Si₃N₄, struck N lattice atom, β-Si3N4 structure, on a threefold axis, bonded to 3 Si, 182-atom cell at 0 K, kicked about 3° off [-1010], 50° from pointing at a bonded neighbour, on a line that passes 1.3 Å from the Si atom 1.1 Å ahead / r2SCAN molecular dynamics / maximum displacement of the primary knock-on atom after a recoil of 11.9 eV 1.64 Å / maximum displacement of the primary knock-on atom after a recoil of 13.1 eV 2.11 Å / maximum displacement of the primary knock-on atom after a recoil of 14.3 eV 2.23 Å / maximum displacement of the primary knock-on atom after a recoil of 17.2 eV 2.53 Å / maximum displacement of the primary knock-on atom after a recoil of 20.6 eV 2.80 Å / maximum displacement of the primary knock-on atom after a recoil of 22.6 eV 2.92 Å
Al₂O₃, struck O lattice atom, corundum structure, bonded to 4 Al, 190-atom cell at 0 K, kicked about 3° off [11-20], 24° from pointing at a bonded neighbour, on a line that passes 0.2 Å from the O atom 4.8 Å ahead / r2SCAN molecular dynamics / maximum displacement of the primary knock-on atom after a recoil of 11.9 eV 1.00 Å / maximum displacement of the primary knock-on atom after a recoil of 17.2 eV 1.29 Å / maximum displacement of the primary knock-on atom after a recoil of 20.6 eV 1.48 Å / maximum displacement of the primary knock-on atom after a recoil of 24.8 eV 1.73 Å / maximum displacement of the primary knock-on atom after a recoil of 29.7 eV 2.03 Å / maximum displacement of the primary knock-on atom after a recoil of 35.7 eV 2.43 Å
C in #227, struck C lattice atom, bonded to 4 C, 184-atom cell at 0 K, kicked about 3° off [100], 52° from pointing at a bonded neighbour, on a line that passes 0.2 Å from the C atom 3.5 Å ahead / r2SCAN molecular dynamics / maximum displacement of the primary knock-on atom after a recoil of 35.7 eV 3.34 Å
HfO2, recoiling Hf atom, monoclinic baddeleyite structure, axes a < b < c, β = 99°, bonded to 7 O, 192-atom cell at 0 K, kicked along [1 0.27 -0.19], 39° from pointing at a bonded neighbour, on a line that passes 0.9 Å from the O atom 4.3 Å ahead / r2SCAN molecular dynamics (remark: may be off, as a trajectory didn't conserve energy well) / maximum displacement of the primary knock-on atom after a recoil of 10.9 eV 1.49 Å / maximum displacement of the primary knock-on atom after a recoil of 11.9 eV 1.72 Å
MgO in Fm-3m, recoiling Mg atom, bonded to 6 O, 184-atom cell at 0 K, kicked about 3° off [100], 3° from pointing at a bonded neighbour, on a line that passes 0.1 Å from the O atom 2.1 Å ahead / r2SCAN molecular dynamics / maximum displacement of the primary knock-on atom after a recoil of 74 eV 1.70 Å / maximum displacement of the primary knock-on atom after a recoil of 88.7 eV 1.86 Å / maximum displacement of the primary knock-on atom after a recoil of 106 eV 2.40 Å / maximum displacement of the primary knock-on atom after a recoil of 117 eV 4.47 Å / maximum displacement of the primary knock-on atom after a recoil of 128 eV 5.25 Å
SiC in #186, struck Si lattice atom, 4H polytype, on one of the polytype's inequivalent sites, bonded to 4 C, 192-atom cell at 0 K, kicked about 3° off [10-10], 17° from pointing at a bonded neighbour, on a line that passes 0.5 Å from the C atom 1.8 Å ahead / r2SCAN molecular dynamics / maximum displacement of the primary knock-on atom after a recoil of 11.9 eV 0.90 Å / maximum displacement of the primary knock-on atom after a recoil of 17.2 eV 1.27 Å / maximum displacement of the primary knock-on atom after a recoil of 20.6 eV 1.34 Å / maximum displacement of the primary knock-on atom after a recoil of 22.6 eV 1.45 Å / maximum displacement of the primary knock-on atom after a recoil of 24.8 eV 1.59 Å / maximum displacement of the primary knock-on atom after a recoil of 27.1 eV 1.76 Å
AlN in #186, struck N lattice atom, wurtzite structure, bonded to 4 Al, 192-atom cell at 0 K, kicked about 3° off [0001], 69° from pointing at a bonded neighbour, on a line that passes 0.2 Å from the Al atom 3.1 Å ahead / r2SCAN molecular dynamics / maximum displacement of the primary knock-on atom after a recoil of 11.9 eV 1.51 Å / maximum displacement of the primary knock-on atom after a recoil of 14.3 eV 1.60 Å / maximum displacement of the primary knock-on atom after a recoil of 17.2 eV 1.69 Å / maximum displacement of the primary knock-on atom after a recoil of 20.6 eV 1.79 Å / maximum displacement of the primary knock-on atom after a recoil of 24.8 eV 1.88 Å / maximum displacement of the primary knock-on atom after a recoil of 29.7 eV 1.95 Å
SiGe in F-43m, recoiling Si atom, bonded to 4 Ge, 144-atom cell at 0 K, kicked along [1 1 0.17], 28° from pointing at a bonded neighbour, on a line that passes 0.5 Å from the Si atom 3.9 Å ahead / r2SCAN molecular dynamics / maximum displacement of the primary knock-on atom after a recoil of 42.8 eV 7.28 Å